First-principles data

Within B2GP-PLYP-D3(BJ)//ωB97X-D3(BJ), the gas-phase dissociative ionization e⁻ + AlMe2(StBu) → AlMe(StBu)⁺ + CH3 + 2 e⁻ (remark: not checked against measurements) is found to have a thermochemical onset at 0 K of 9.41 eV.
the reaction CHF2OCH3(g) + e⁻ → CH3OCHF⁺(g) + F(g) + 2e⁻ (parent molecule: difluoromethyl methyl ether) was studied in B2GP-PLYP-D3(BJ)//ωB97X-D3(BJ) (remark: this method's mean absolute error is over its lab check's limit), where its thermochemical onset at 0 K equals 12.03 eV.
the gas-phase EI fragmentation pathway SnF$_{3}$I + e⁻ → SnF$_{2}$I + F⁺ + 2e⁻ was studied in B2GP-PLYP-D3(BJ)//ωB97X-D3(BJ) (remark: not checked against measurements), where its thermochemical onset at 0 K equals 21.84 eV.
Within r²SCAN-D4//ωB97X-D3(BJ), the gas-phase dissociative ionization e⁻ + GaOBr → GaO⁺ + Br + 2 e⁻ (remark: not checked against measurements) is found to have a thermochemical onset at 0 K of 13.15 eV.
the gas-phase reaction of Sb(SiH$_{3}$) with a free electron to produce Sb and the SiH$_{3}$⁻ anion was studied in r²SCAN-D4//ωB97X-D3(BJ) (remark: not checked against measurements), where its thermochemical onset at 0 K equals 0.89 eV.
the gas-phase dissociative electron attachment e⁻ + Fe(O2CH)2 → Fe(O2CH)⁻ + O2CH was studied in r²SCAN-D4//ωB97X-D3(BJ) (remark: not checked against measurements), where its thermochemical onset at 0 K equals 3.55 eV.
Within r²SCAN-D4//ωB97X-D3(BJ), the gas-phase reaction e + RuF3Cl → RuF3 + Cl⁺ + 2e (remark: not checked against measurements; a ground state's spin is unsure) is found to have a thermochemical onset at 0 K of 15.95 eV.
Within PBE0-D3(BJ)//ωB97X-D3(BJ), the Cl⁻ + GaBr$_{2}$⁺ ion-pair channel of gas-phase GaClBr$_{2}$ under electron impact (remark: not checked against measurements) is found to have a thermochemical onset at 0 K of 8.32 eV.
Within PBE0-D3(BJ)//ωB97X-D3(BJ), the gas-phase ion-pair formation e⁻ + InHI → InI⁺ + H⁻ + e⁻ (remark: not checked against measurements) is found to have a thermochemical onset at 0 K of 8.99 eV.
Within B2GP-PLYP-D3(BJ)//ωB97X-D3(BJ), the Cl⁻ + YClI⁺ ion-pair channel of gas-phase YCl$_{2}$I under electron impact (remark: not checked against measurements) is found to have a thermochemical onset at 0 K of 8.24 eV.
the gas-phase dissociative ionization e⁻ + MoCl4(PMe3)2 → MoCl3(PMe3)2⁺ + Cl + 2 e⁻ was studied in PBE0-D3(BJ)//ωB97X-D3(BJ) (remark: not checked against measurements), where its thermochemical onset at 0 K equals 9.12 eV.
Within B2GP-PLYP-D3(BJ)//ωB97X-D3(BJ), the gas-phase EI fragmentation pathway SbF$_{4}$ + e⁻ → SbF$_{3}$ + F⁺ + 2e⁻ (remark: not checked against measurements) is found to have a thermochemical onset at 0 K of 18.98 eV.